Computed values

According to PET-OMat-S (machine-learned potential), Hf3TiN4 (Pm-3m) has a polycrystalline longitudinal elastic wave velocity vl of 6.192 km s⁻¹, a shear sound speed (polycrystalline) of 3.495 km s⁻¹ and a ΘD (elastic) of 516.9 K.
According to PBE+D3(BJ), WMo2ReS8 (tungsten molybdenum rhenium sulfide) (#156) ((0001) biaxial strain, ε = -2%) has a calculated band gap Eg of 0.00 eV.
At the PBEsol level, Hg3S2Se (#8) shows a volume of 26.5 Å^3/atom.
According to HSE06, O2Sc2Se (#139) (external pressure of 5 GPa) has a calculated band gap Eg of 1.97 eV.